Simulation summary

AuPd2Ge4 [R-3m]; r²SCAN; hyperbolic bandwidth: 0.00 eV; average interband ε₂ between 800 and 2500 nm: 39
Ga3Pd2Sr3 [Cmcm]; r²SCAN; hyperbolic bandwidth: 0.00 eV; average interband ε₂ between 800 and 2500 nm: 40